Simulation summary

Task: estimate the DD-r²SCANH with spin-orbit coupling result for zinc-blende ZnS.
Answer: DD-r²SCANH direct–fundamental gap difference E_g,dir − E_g 0.00 eV

Task: estimate the DD-r²SCANH with spin-orbit coupling result for tetragonal scheelite BiVO4 in I41/a.
Answer: DD-r²SCANH direct–fundamental gap difference E_g,dir − E_g 0.08 eV

Q: What does DD-r²SCANH with spin-orbit coupling give for Cs2LiInF6 in #225?
A: The DD-r²SCANH direct–fundamental gap difference E_g,dir − E_g is 0.00 eV.

Task: estimate the DD-r²SCANH with spin-orbit coupling result for CsBSe2 in #15.
Answer: DD-r²SCANH direct–fundamental gap difference E_g,dir − E_g 0.24 eV